Simulation summary

crystal & case & method & remark & result \\
\hline
sandwich of non-crystalline Al2O3 between molybdenum (110) slabs enriched in oxygen by 6.2 atoms per nm² & O atom (bonded to 1 B at 1.37 Å and 1 Al at 1.77 Å with an angle of 119°; bonded to the added B; 2.5 Å into the amorphous Al2O3 from the electrode's outer plane) at interstitial B (1.2 Å outside the electrode's outer plane) in a stack & r²SCAN ΔSCF & atoms' shifts narrowly missed their lab check; one small model of the interface; the stack has a lower, rebuilt form; includes a wider rearrangement of the stack; atoms move off their sites & XPS binding-energy shift of O 1s from the same atom's defect-free value 0.67 eV \\
Ga2O3 in the amorphous phase & O atom (of a hydroxyl; neighbours Ga at 1.90 Å (which has 5 O), Ga at 2.04 Å (6 O); H at 1.000 Å; 1.0 Å from the defect) at interstitial H (charge -1; as a hydroxyl; nearest metals Ga at 2.4 Å, Ga at 2.4 Å, Ga at 2.6 Å, Ga at 2.6 Å and Ga at 2.6 Å) & r²SCAN ΔSCF & a learned potential made the glass; metals trap two of the electrons; includes a lasting rearrangement of the glass; without the cell's charged background, about 0.2 eV higher per unit of positive charge & O 1s BE shift vs. mean O BE of the defect-free film 0.26 eV \\